Calculated properties

inverse Heusler Mn2CoSi | r2SCAN | volumetric mass density 7.30 g cm⁻³ | E_hull (compound itself excluded from the hull) 56 meV atom⁻¹ | atomization energy per atom 4.28 eV/atom | D(EF) 0.46 per eV per atom
Ba2PBr (R-3m) | r²SCAN+rVV10 | volumetric mass density 4.35 g cm⁻³ | E_hull (compound itself excluded from the hull) -63 meV atom⁻¹ | atomization energy per atom 4.22 eV/atom; vs experimental value: density 4.33 g/cm³ (anti-α-NaFeO2 type)
tetragonal ZrMn4Si2 (P42/mnm, #136) | r2SCAN | volumetric mass density 6.14 g cm⁻³ | E_hull (compound itself excluded from the hull) 21 meV atom⁻¹ | atomization energy per atom 4.44 eV/atom | D(EF) 0.49 per eV per atom
vacancy-ordered double perovskite Rb2HfBr6 (Fm-3m) | r²SCAN+rVV10 | volumetric mass density 4.66 g cm⁻³ | E_hull (compound itself excluded from the hull) -83 meV atom⁻¹ | atomization energy per atom 3.78 eV/atom
vacancy-ordered double perovskite Cs2HfBr6 | r²SCAN+rVV10 | volumetric mass density 4.92 g cm⁻³ | E_hull (compound itself excluded from the hull) -103 meV atom⁻¹ | atomization energy per atom 3.83 eV/atom
rhombohedral NaBiSe2 (R-3m, #166) | r²SCAN+rVV10 | volumetric mass density 6.14 g cm⁻³ | E_hull (compound itself excluded from the hull) -77 meV atom⁻¹ | atomization energy per atom 3.13 eV/atom; vs experimental value: NaBiSe2 (NaCl type, disordered cations, Fm-3m): density 6.4 g/cm³ (powder, pycnometer)
Ca2PI (R-3m) | r²SCAN+rVV10 | volumetric mass density 3.38 g cm⁻³ | E_hull (compound itself excluded from the hull) -67 meV atom⁻¹ | atomization energy per atom 4.00 eV/atom